Simulation summary

compound  symmetry  theory  remark  Drude plasma energy (mean over directions) [eV]  Drude plasma energy (in the basal plane) [eV]
Pt2CuAl  I-4m2  DFT (PBEsol)  doubtful  5.763  4.834
TaGa3  I4/mmm  DFT (PBEsol)  doubtful  2.638  2.635